diamond-cubic Ge (Fd-3m), interstitial C, at the measured lattice, charge +1, spin 1/2, about C2v symmetry, nucleus: Ge with 4 Ge at 2.44 to 2.45 Å, 7.31 Å from the atom with the most spin, mean of 4 alike
functional: PBEsol on HSE06 geometries
remark: the isotropic part lacks core polarization
a_iso(⁷³Ge): -1.57 MHz
⁷³Ge axial hyperfine parameter b (defined by A∥ = a + 2b): -0.31 MHz

zinc-blende Si0.5Ge0.5, Mn_i defect, an ordered alloy, charge +1, spin 2, about C3v symmetry, nucleus: Ge with 4 Si at 2.40 Å, 4.8 Å from the atom with the most spin
functional: r2SCAN on HSE06 geometries
remark: the isotropic part lacks core polarization
a_iso(⁷³Ge): 2.72 MHz
⁷³Ge axial hyperfine parameter b (defined by A∥ = a + 2b): -0.04 MHz

rutile GeO2 (P42/mnm, tetragonal), Rh_Ge defect, charge +1, spin 1, about D2h symmetry, nucleus: Ge with 6 O at 1.85 to 1.90 Å, 3.47 Å from the atom with the most spin, mean of 4 alike
functional: r2SCAN on HSE06 geometries
remark: the isotropic part lacks core polarization
a_iso(⁷³Ge): 1.09 MHz
⁷³Ge axial hyperfine parameter b (defined by A∥ = a + 2b): -0.07 MHz

wurtzite AlN (P63mc, hexagonal), B_Al–Ge_Al pair, charge 0, spin 1/2, about C1 symmetry, nucleus: Ge with 4 N at 1.95 to 2.08 Å, part of the defect and with the most spin
functional: r2SCAN on HSE06 geometries
remark: this charge is never the stable one; the isotropic part lacks core polarization
a_iso(⁷³Ge): -568 MHz
⁷³Ge axial hyperfine parameter b (defined by A∥ = a + 2b): -8.62 MHz